Calculated properties

According to PBE, Fe₃CoPdNi in Amm2 (+1.5% [001] uniaxial strain) has a net magnetic moment μ of 1.8 Bohr magnetons per atom.
According to PBE, In₄As₃P in P4̄3m (+1.6% (001) biaxial strain) has a density ρ of 5.077 g/cm3, a mean nearest-neighbor separation of 2.645 angstrom, a smallest first-neighbour distance of arsenic of 2.684 angstrom, a distance from As to its farthest first-shell neighbor of 2.685 angstrom and an out-of-plane strain ε⊥ for the (001) orientation of -1.782 %.
At the PW91 level, a 2D sheet of AgP₂BiSe₆ (+3% equibiaxial in-plane strain) shows an ionization energy of 5.8 eV.
According to r²SCAN+D4, Al2NP in P-6m2 has a calculated smallest direct gap of 1.050 eV.
At the PBEsol level, MnFeNi2 in Pmmm (-1% biaxial strain in the (100) plane) shows a density of states within about 0.2 eV of the Fermi energy of 0.944 states/eV per atom, a spin polarization ratio near the Fermi energy of -39.17 % and a highest spin magnetic moment among all atomic sites of 3.212 Bohr magnetons.
According to PBE0, YScAl₂N₄ in Pmm2 (-2.25% (100) biaxial strain) has a calculated smallest direct gap of 2.829 eV.
According to PBE+D3(BJ), P-AuBr (-1% [100] uniaxial strain) has an E_strain of 0.128 meV atom⁻¹ and a σ_uniaxial (tensile > 0) of -0.138 GPa.
At the PBEsol level, Li₂NbBiO₆ in R3̄ (under biaxial strain of +2.25% in the (0001) plane, other dimensions fixed) shows a calculated smallest direct gap of 1.367 eV.